Simulation summary

clean W(110), H2O adsorbed on a full inhibitor layer of aniline (bound by aniline → C6H6N* + ½ H2; 2.7 per nm²), 1.48 nm² supercell; RPBE//r²SCAN+rVV10 (remark: r2SCAN+rVV10 missed its lab check on layers' densities and losses); molecular adsorption energy (negative if bound): -0.11 eV
NH2/NH-terminated amorphous Si3N4 (4.3 NH2/nm², 4.3 NH/nm²), (cyclopentadienyl)tris(dimethylamido)hafnium adsorbed on a full inhibitor layer of octylphosphonic acid (bound by OctPO3H2 + NH2* → PC8H18O3* + NH3; 4.3 per nm²), 1.16 nm² supercell; r²SCAN+rVV10 (remark: not checked against measurements; one patch of a glass that a learned potential made; the slab has a lower form); molecular adsorption energy (negative if bound): -0.59 eV
bare Mo(110), diethylzinc adsorbed on a full inhibitor layer of butanethiol (bound by BuSH → C4H9S* + ½ H2; 5.9 per nm²), 1.54 nm² cell; rev-vdW-DF2//r²SCAN+rVV10 (remark: not checked against measurements); molecular adsorption energy (negative if bound): -0.35 eV
H/O/TiN(111) with a full O layer on the next-layer N sites and an H:O ratio of 1:3, H sitting on O, bis(acetylacetonato)dicarbonylruthenium adsorbed, 1.62 nm² supercell; RPBE//r²SCAN+rVV10 (remark: not checked against measurements); molecular adsorption energy (negative if bound): 1.09 eV
a-WO3 surface (4.1 OH nm⁻²) representing the native oxide of tungsten, H2O adsorbed on a full inhibitor layer of 3-hexyne (bound by hexyne + H* → C6H11*; 2.7 per nm²), 1.46 nm² supercell; HSE06-D3(BJ)//r²SCAN+rVV10 (remark: r2SCAN+rVV10 missed its lab check on layers' densities and losses; one patch of a glass that a learned potential made); molecular adsorption energy (negative if bound): -0.32 eV
clean Pt(111), tetrakis(dimethylamido)hafnium adsorbed on a full inhibitor layer of acetic acid (bound by AcOH → C2H3O2* + ½ H2; 7.2 per nm²), 1.67 nm² supercell; rev-vdW-DF2//r²SCAN+rVV10 (remark: not checked against measurements); molecular adsorption energy (negative if bound): -0.46 eV
clean Ru(0001), RuO4 adsorbed on a full inhibitor layer of octylphosphonic acid (bound by OctPO3H2 → PC8H18O3* + ½ H2; 5.7 per nm²), less one molecule per cell,, 1.57 nm² supercell; rev-vdW-DF2//r²SCAN+rVV10 (remark: not checked against measurements; the adsorbed precursor is ionized, so this holds only at about one per cell; the reference layer relaxed to a lower form); molecular adsorption energy (negative if bound): -1.13 eV
bare tetragonal W2N(001), of the β-Mo2N type, Mo(CO)6 adsorbed, 1.46 nm² cell; optB88-vdW//r²SCAN+rVV10 (remark: not checked against measurements; a lower, reacted state exists; its electronic state is in doubt; the slab has a lower form); molecular adsorption energy (negative if bound): -3.60 eV
disordered RuO2 on Ru(0001) with an OH density of 3.8 nm⁻² (ruthenium native-oxide model), tetrakis(dimethylamido)hafnium adsorbed on a full inhibitor layer of butanethiol (bound by BuSH + OH* → C4H9S* + H2O; 3.8 per nm²), 1.57 nm² supercell; optB88-vdW//r²SCAN+rVV10 (remark: not checked against measurements; includes a rearrangement of the surface; its electronic state is in doubt; one patch of a glass that a learned potential made); molecular adsorption energy (negative if bound): -1.14 eV
Si(100)-(2×1) with one Si–NH2 and one Si–H per dimer and all Si–NH2 sites along the same edge of the row, MoCl5 adsorbed, 1.18 nm² supercell; rev-vdW-DF2//r²SCAN+rVV10 (remark: not checked against measurements; includes a rearrangement of the surface; the adsorbed molecule has a nearly broken bond); molecular adsorption energy (negative if bound): -1.76 eV
OH-terminated amorphous HfO2 (6.7 OH nm⁻²), (cyclopentadienyl)trimethoxohafnium adsorbed on a full inhibitor layer of acetylacetone (enol) (bound by Hacac + OH* → C5H7O2* + H2O; 3.3 per nm²), 1.19 nm² supercell; HSE06-D3(BJ)//r²SCAN+rVV10 (remark: not checked against measurements; one patch of a glass that a learned potential made); molecular adsorption energy (negative if bound): -0.72 eV
hydroxylated monoclinic ZrO2(-111), with 4.5 bridging OH per nm², carrying the product of O-H* + Ru(PhEt)(Et-chd) → O-Ru(PhEt)(Et-chd·H)*, H2 adsorbed, 1.33 nm² cell; r²SCAN+rVV10 (remark: not checked against measurements); molecular adsorption energy (negative if bound): -0.25 eV
bare Rh(111), MoCl5 adsorbed on a full inhibitor layer of butanethiol (bound by BuSH → C4H9S* + ½ H2; 7.0 per nm²), less one molecule per cell,, 0.99 nm² cell; rev-vdW-DF2//r²SCAN+rVV10 (remark: not checked against measurements; its electronic state is in doubt; r2SCAN+rVV10's magnetism here may be an artefact; the adsorbed precursor is ionized, so this holds only at about one per cell; the reference layer relaxed to a lower form); molecular adsorption energy (negative if bound): -1.19 eV
clean Cu(111), (2,4-dimethylpentadienyl)(ethylcyclopentadienyl)ruthenium adsorbed on a full inhibitor layer of butanethiol (bound by BuSH → C4H9S* + ½ H2; 6.1 per nm²), less one molecule per cell,, 1.48 nm² supercell; r²SCAN+rVV10 (remark: not checked against measurements); molecular adsorption energy (negative if bound): -0.64 eV
clean Co(0001), H2 adsorbed on a full inhibitor layer of acetylacetone (enol) (bound by Hacac → C5H7O2* + ½ H2; 2.7 per nm²), 1.47 nm² supercell; RPBE//r²SCAN+rVV10 (remark: r2SCAN+rVV10 missed its lab check on layers' densities and losses); molecular adsorption energy (negative if bound): 0.08 eV
amorphous MoO3 with 4.1 OH per nm² (a model of molybdenum's native oxide), H2O adsorbed on a full inhibitor layer of acetic acid (bound by AcOH + OH* → C2H3O2* + H2O; 4.1 per nm²), 1.46 nm² cell; rev-vdW-DF2//r²SCAN+rVV10 (remark: r2SCAN+rVV10 missed its lab check on layers' densities and losses; one patch of a glass that a learned potential made); molecular adsorption energy (negative if bound): -0.38 eV